| Formula | System | Functional | Remark | Result |
|---|---|---|---|---|
| the reaction CH3CHCHC* → CH3CCHC* + H* on Al-terminated Ni2Al3(10-11) | - | optB88-vdW//rev-vdW-DF2 | the same calculation in rev-vdW-DF2 missed its lab check | activation barrier relative to the adsorbed reactant 1.00 eV |
| SiH$_{3}$Cl* → SiH$_{2}$Cl* + H* on F-precovered, Si-terminated tetragonal MoSi$_{2}$(112) (16.9 F/nm²) | simulation cell of 1.24 nm² in the surface plane | RPBE//rev-vdW-DF2 | the surface itself rearranges; the layer has a lower arrangement that the search missed; the layer rearranges into a higher form than its reference, and a lower one may exist; may include a further rebuilding of the surface; the reactant is unbound in this method, so this means little | activation barrier relative to the adsorbed reactant 2.52 eV |
| reaction cyclo[CCHCHCHCHCH]* → cyclo[CCCHCHCHCH]* + H* on Ru/Si-terminated CsCl-type RuSi(110) precovered with 12.3 Si per nm² | simulation cell of 0.97 nm² in the surface plane | RPBE//rev-vdW-DF2 | the surface itself rearranges; the barrier may be too high, as the path starts above the reactants' lowest state | activation barrier relative to the adsorbed reactant 0.93 eV |
| MoO(OH)Cl$_{2}$_ads → MoO$_{2}$Cl$_{2}$_ads + H_ads on silicon-terminated Mo$_{5}$Si$_{3}$(110) | - | RPBE//rev-vdW-DF2 | a bond is so stretched that an adsorbate may be little more than its pieces | activation barrier relative to the adsorbed reactant 1.44 eV |
| N$_{2}$H$_{4}$* dissociation to NH$_{2}$NH* and H* on the PhEt-covered Mo(321) surface (1.2 PhEt/nm²) | 1.67 nm² cell, PhEt: ethylbenzene | r2SCAN+rVV10//rev-vdW-DF2 | the same calculation in rev-vdW-DF2 missed its lab check on clean surfaces' barriers | activation barrier relative to the adsorbed reactant 0.53 eV; E$_{a}$,rev (from separately adsorbed products) 1.92 eV |
| decomposition of SiBr$_{2}$I* to SiBrI* and Br* on the Sc/Si-terminated (010) surface of ScSi indexed with c < a < b | - | RPBE//rev-vdW-DF2 | further bonds break past the saddle | activation barrier relative to the adsorbed reactant 0.05 eV |
| bond scission of adsorbed HCOO that gives HCO* and O* on iridium (100) | - | r2SCAN+rVV10//rev-vdW-DF2 | the same calculation in rev-vdW-DF2 missed its lab check | activation barrier relative to the adsorbed reactant 0.73 eV |
| reaction Pt(CH3)3(Cp)* → Pt(cyclo[CCHCHCHCH])(CH3)3* + H* on Si-terminated PtSi(011) (axes b < a < c) precovered with 3.8 CH3 per nm² | simulation cell of 1.58 nm² in the surface plane | r2SCAN+rVV10//rev-vdW-DF2 | the same calculation in rev-vdW-DF2 missed its lab check on clean surfaces' barriers | activation barrier relative to the adsorbed reactant 1.26 eV; E$_{TS}$ − E(gas-phase reactant) -0.67 eV |
| elementary step Ti(CH$_{3}$)Cl$_{2}$* → TiCl$_{2}$* + CH$_{3}$* on Ti$_{5}$Si$_{3}$(0001) with mixed Si/Ti termination | - | RPBE//rev-vdW-DF2 | the program warned about an electronic state | activation barrier relative to the adsorbed reactant 0.71 eV |
| surface reaction CH$_{3}$CH_ads → CH$_{3}$C_ads + H_ads on NiSi(010) terminated by both Ni and Si atoms (axis convention b < a < c) | - | RPBE//rev-vdW-DF2 | - | activation barrier relative to the adsorbed reactant 0.89 eV |
| the reaction Si2Cl6* → 2 SiCl3* on Si-terminated TaSi2(10-12) precovered with 11.8 Si per nm² | 1.53 nm² cell | optB88-vdW//rev-vdW-DF2 | the same calculation in rev-vdW-DF2 missed its lab check on clean surfaces' barriers | activation barrier relative to the adsorbed reactant 1.53 eV; E$_{TS}$ − E(gas-phase reactant) 0.66 eV; transition-state destabilization relative to the clean surface, both energies referenced to the gas (positive = less stable) 0.66 eV |
| splitting of surface-bound Ta(CH$_{3}$)$_{3}$Cl$_{2}$ into adsorbed Ta(CH$_{2}$)(CH$_{3}$)$_{2}$Cl$_{2}$ and one hydrogen adatom on the aluminum-terminated (110) face of Al$_{3}$Ta precovered with 7.2 chlorine atoms per square nanometer | simulation cell of 1.4 nm² in the surface plane | rev-vdW-DF2 | this method missed its lab check on clean surfaces' barriers; the surface itself rearranges; the layer rearranges into a lower form than its reference; the layer has a lower arrangement that the search missed; counts from the reactant's rearranged layer; may include a further rebuilding of the surface; a lower path may have been missed | activation barrier relative to the adsorbed reactant 1.70 eV |
| reaction Al(CH3CH(CH2)CH3)I* → Al(CH3CH(CH2)CH3)* + I* on Al/Cu-terminated θ-CuAl2(101) | - | optB88-vdW//rev-vdW-DF2 | the same calculation in rev-vdW-DF2 missed its lab check | activation barrier relative to the adsorbed reactant 0.32 eV |
| reaction Co(iPr-dad)2* → Co(CH3CH(CH3)NCHCNCH(CH3)CH3)(iPr-dad)* + H* on Co/Si-terminated CoSi(100) precovered with 14.1 Si per nm² | 1.56 nm² cell, iPr-dad: 1,4-diisopropyl-1,4-diazabutadiene | r2SCAN+rVV10//rev-vdW-DF2 | the same calculation in rev-vdW-DF2 missed its lab check on clean surfaces' barriers; the surface itself rearranges; the energy of spin polarization is rev-vdW-DF2's; the slab's lower magnetic state isn't used | activation barrier relative to the adsorbed reactant 1.13 eV |
| adsorbed BH$_{3}$ → adsorbed BH$_{2}$ + adsorbed H on Ru(0001) bearing 3.1 Me-amd ligands per nm² | 1.59 nm² cell, Me-amd: N,N'-dimethylacetamidinate | optB88-vdW//rev-vdW-DF2 | the same calculation in rev-vdW-DF2 missed its lab check on clean surfaces' barriers | activation barrier relative to the adsorbed reactant 0.20 eV; E$_{a}$,rev (from separately adsorbed products) 0.18 eV |
| reaction AlH2(N(CH3)2)* → AlH(N(CH3)2)* + H* on Al/Cu-terminated η2-CuAl(001) (axes b < c < a) | - | optB88-vdW//rev-vdW-DF2 | the same calculation in rev-vdW-DF2 missed its lab check | activation barrier relative to the adsorbed reactant 0.74 eV; E$_{TS}$ − E(gas-phase reactant) -1.90 eV |
| HI* dissociation step to H* + I* on Al$_{3}$Sc(111), Al/Sc termination, 6.0 I per nm² precoverage | simulation cell of 1.16 nm² in the surface plane | rev-vdW-DF2 | this method missed its lab check on clean surfaces' barriers | activation barrier relative to the adsorbed reactant 0.17 eV; E$_{a}$,rev (from separately adsorbed products) 1.40 eV; E$_{TS}$ − E(gas-phase reactant) -0.08 eV |
| the reaction AlH2(N(CH3)2)* → AlH2* + N(CH3)2* on Al-terminated D023-ZrAl3(110) | - | rev-vdW-DF2 | this method missed its lab check | activation barrier relative to the adsorbed reactant 0.79 eV; E$_{TS}$ − E(gas-phase reactant) -1.72 eV |
| SiHCl$_{3}$* scission to SiCl$_{3}$* + H* on Si-terminated RhSi (011) (MnP structure type, axis convention b < a < c) precovered by 10.1 F nm⁻² | simulation cell of 1.58 nm² in the surface plane | rev-vdW-DF2 | this method missed its lab check on clean surfaces' barriers; the surface itself rearranges; the layer rearranges into a lower form than its reference; the layer has a lower arrangement that the search missed; counts from the reactant's rearranged layer; the top may be too high, as its layer is in a higher form than the reactant's; may include a further rebuilding of the surface | activation barrier relative to the adsorbed reactant 0.68 eV |
| reaction TaH3Cp2* → TaH3(Cp)* + (Cp)* on N-terminated ε-TaN(10-11) | - | rev-vdW-DF2 | this method missed its lab check; an adsorbate's ring lies on the surface, and has nearly left its metal; it probably has a faster way to split | activation barrier relative to the adsorbed reactant 0.54 eV |
| elementary step Co(CH$_{2}$CHCH$_{2}$)(CO)$_{3}$* ⟶ Co(CH$_{2}$CHCH$_{2}$)(CO)$_{2}$* + CO* on CoSi$_{2}$(111) (Si termination) precovered with 2.7 N(CH$_{3}$)$_{2}$/nm² | simulation cell of 1.49 nm² in the surface plane | RPBE//rev-vdW-DF2 | the path may rise further; only an estimate, as no saddle converged; the reactant is unbound in this method, so this means little | activation barrier relative to the adsorbed reactant 1.00 eV |
| the reaction MoOCl4* → MoCl4* + O* on Si-terminated Mo3Si(110) precovered with 5.2 I per nm² | 1.35 nm² cell | r2SCAN+rVV10//rev-vdW-DF2 | the same calculation in rev-vdW-DF2 missed its lab check on clean surfaces' barriers; the layer rearranges into a higher form than its reference, and a lower one may exist | activation barrier relative to the adsorbed reactant 1.53 eV; E$_{TS}$ − E(gas-phase reactant) -1.15 eV |
| SiH$_{3}$Cl* → SiH$_{3}$* + Cl* on the Si-terminated NbSi$_{2}$(10$\bar{1}$2) surface with 7.8 CH$_{3}$O/nm² preadsorbed | simulation cell of 1.53 nm² in the surface plane | RPBE//rev-vdW-DF2 | the surface itself rearranges; an adsorbed state may be short-lived; it may split as it lands; the saddle has no imaginary mode on a rigid slab; the layer rearranges into a higher form than its reference, and a lower one may exist; the barrier may be too low, as DFT didn't follow the whole path; the reactant is unbound in this method, so this means little | activation barrier relative to the adsorbed reactant 2.94 eV |
| reaction Rh(acac)(cod)* → Rh(cyclo[CH2CH2CHCHCH2CHCHCH])(acac)* + H* on Rh(211) precovered with 7.9 NH per nm² | 1.78 nm² cell, acac: acetylacetonate, cod: 1,5-cyclooctadiene | r2SCAN+rVV10//rev-vdW-DF2 | the same calculation in rev-vdW-DF2 missed its lab check on clean surfaces' barriers; the surface itself rearranges; the slab's lower magnetic state isn't used | activation barrier relative to the adsorbed reactant 1.33 eV |